formula; space group; case; functional; remark; defect formation energy [eV]
Sb2Se2Te; R3m; neutral Sb self-interstitial (Sb_i), under +2% of biaxial strain in the (0001) plane, 35-atom cell, from the pure elements; revTPSS; doubtful: it includes the strain energy of another functional's geometry; 2.04
CaNi2Si2 (calcium nickel silicide); I4/mmm; neutral Ca vacancy (V_Ca), 25-atom cell, from the pure elements; SevenNet-0 (machine-learned potential); -; 2.91